Calculated properties

Within rev-vdW-DF2, SiH2N(C(CH3)(NCH(CH3)2))(CH(CH3)2) adsorbed on Si-terminated CoSi2(111) is found to have a d(N_ads–Si_surf), shortest of 1.93 Å, a d(Si_ads–Co_surf), shortest of 2.27 Å, a shortest bond between an Si atom of the adsorbate and an Si atom of the surface of 2.70 Å, a maximum C-C bond length within the adsorbate of 1.54 Å, a maximum C–N bond distance in the adsorbate of 1.49 Å and an internal N-Si bond length of the adsorbate of 1.84 Å.